[r2SCAN] Zr3C2 [P4/mbm], on the lattice of Zr3B2: average distance from each atom to its closest neighbor = 2.203 angstrom, average distance from the C site to its first coordination shell = 1.606 angstrom
[PBEsol] MgNi2Ga [Pm-3m] (remark: doubtful): ΔE vs. Fm-3m order = 3.417 meV atom⁻¹
[HSE06] Pb2Sn2HgS5 [Cm], +0.5% biaxial strain in the (001) plane: calculated energy gap = 1.00 eV
[optB88-vdW] TiSnTaS6 [P3m1], on the lattice of TiSnTaSe6: mean density of states in a window of roughly ±0.2 eV centred on EF = 0.331 states/eV per atom
[PET-OMat-S (machine-learned potential)] ZrNiSi3 [Cmmm]: enthalpy of formation = -0.62 eV atom⁻¹
[r2SCAN+rVV10] C5FeS5 [C2/c], at 6 GPa: maximum distance from Fe to its first-shell neighbors = 1.775 angstrom, volume change = -24.97 %
[SevenNet-0 (machine-learned potential)] ScNi2Ga7 [I4/mmm]: volume per atom = 16.2 Å³ per atom
[rVV10] C10H22MnN4O16P4 [P-1]: largest local spin magnetic moment μ_spin = 4.326 μ_B
[r2SCAN] KBaP [F-43m]: bulk elastic modulus = 26 GPa
[HSE06] GeBiSbTe4, sheet: cell parameter a = 4.254 angstrom, cell parameter along the b axis = 7.376 angstrom, average distance from each atom to its closest neighbor = 2.929 angstrom, thickness d from the bottommost to the topmost atom = 11.24 angstrom, distance from bismuth to the closest atom in its first coordination shell = 3.077 angstrom, maximum distance from Bi to its first-shell neighbors = 3.179 angstrom
[PET-OMat-S (machine-learned potential)] Mg4LaGe3 [P4/mmm]: G_Hill = 28.06 GPa, VRH-averaged elastic modulus E = 71.81 GPa, c11 = 102.6 GPa, c12 = 25.48 GPa, c13 = 39.62 GPa, c33 = 75.51 GPa
[r2SCAN+D3(BJ)] Ti3S4Te2 [P-3m1], -1.5% biaxial strain in the (0001) plane: cell parameter a = 3.457 angstrom, unit-cell parameter c = 18.40 angstrom, density ρ = 4.595 g cm⁻³, average distance from each atom to its closest neighbor = 2.482 angstrom, distance from titanium to the closest atom in its first coordination shell = 2.376 angstrom, maximum distance from Ti to its first-shell neighbors = 2.433 angstrom